{"formula": "amorphous Ga-Zn oxide (Ga:Zn = 1:5)", "case": "Zn atom (bonded to 4 O; 2.93 Å from the defect) at an O vacancy holding one H (charge +1; as H on metal; the missing O was bonded to 4 Zn; nearest metals Zn at 1.6 Å, Zn at 2.0 Å, Zn at 2.1 Å, Zn at 2.9 Å and Zn at 3.5 Å)", "xc": "r²SCAN", "remark": "not checked against measurements; a learned potential made the glass; without the cell's charged background, about 0.2 eV higher per unit of positive charge; with the core hole its sign may differ", "initial-state Zn 1s binding-energy shift (relative to its element's mean in the defect-free film) [eV]": -0.26, "initial-state Zn 1s binding-energy shift (relative to the same atom without the defect) [eV]": -0.19}